DFT results

[WC] Co6In2CN in Fm-3m (remark: doubtful: it includes the strain energy of another functional's geometry): energy of mixing from Co3InN and Co3InC in the Pm-3m structure = 13.38 meV/atom